Crystal & Symmetry & Case & Theory & Remark & Zinc-67 nuclear quadrupole coupling constant (NQCC) [MHz] & ∫(ρ↑ − ρ↓) dV over the atom's Voronoi cell [electrons] \\
\hline
wurtzite ZnO & #186 & Tc substitutional on Zn, charge +2, spin 1/2, about Cs symmetry, nucleus: Zn with 4 O at 1.97 to 2.02 Å, 3.42 Å from the atom with the most spin & r2SCAN on HSE06 geometries & the ground state is unsure & 6.51 & 0.005 \\